[GGA-PBEsol] Bi2O2Te (Fmmm, no. 69): V/N = 19.9 Å3/atom